Calculated properties

r2SCAN+rVV10 run on W2MoTe6 (Cm) finished: bulk modulus B = 39 GPa
DFT-r2SCAN run on TiNi6Pt4ZnAl8(0001) surface (P-6m2, #187) finished: r²SCAN adsorption energy E_ads of molecularly adsorbed CH4 = -0.16 eV
r2SCAN+rVV10 run on Cs3O(PF6) (P4/mbm, #127) finished: theoretical E_g = 1.17 eV
DFT-r2SCAN run on Ta2WC2 (Immm, #71) finished: volume per atom = 12.3 Å³/atom
RPBE run on Ir10Au22Be15 (P2/m), compare: mixture finished: volume V from the Hammer–Hansen–Nørskov functional (RPBE) = 14.49 Å³/atom, energy of formation E_f at the RPBE level = -0.304 eV/atom
DFT-r2SCAN run on Na2HgS2 (Cmce) finished: mass density = 4.07 g/cm³, energy above the lowest-energy combination of other phases = 19 meV per atom, cohesive energy of the solid = 2.61 eV/atom
DFT-HSE06 run on Hg2ZnSe3 (Cc, #9) finished: theoretical E_g = 0.57 eV
DFT-HSE06 run on zirconium diselenide (Fd-3m, #227) finished: enthalpy of formation = -1.54 eV/atom
HSEsol run on Cd15Zn16InPTe31 (Cm) finished: theoretical E_g = 1.67 eV
the study of a defect (r2SCAN+rVV10, against HSE06's band edges) run on Zn4SeS3 (P-43m), P on S's site finished: formation energy of the defect with the Fermi level at mid-gap, under growth conditions that favour it = 0.55 eV
r2SCAN+U run on Ni9V2O12 (C2/m, #12) finished: shear modulus = 101 GPa, Young's modulus = 257 GPa
DFT-HSE06 run on Rb2K4SeS2 (P-3m1) finished: theoretical E_g = 3.00 eV
HSEsol run on zinc tetracyanonickelate (P42/mcm, #132) finished: enthalpy of formation = 0.18 eV/atom
DFT-r2SCAN run on LaAgO3 (Pnma) finished: average surface energy γ_avg of the Wulff particle = 0.94 J/m2, percentage of total facet area from the dominant form in the equilibrium morphology = 53 %, flatness of the Wulff construction = 1.29, elongation of the crystal's equilibrium form = 1.1, Wulff shape sphericity Ψ = 0.91, formation energy E_f of 5 nm NPs = -1.824 eV/atom
r2SCAN+rVV10 run on K3InAs2 (Ibam, #72) finished: volume per atom = 32.9 Å³/atom
DFT-r2SCAN run on Zr2TaInC2 (P63/mmc, #194) finished: magnetization M = 0.00 μB/atom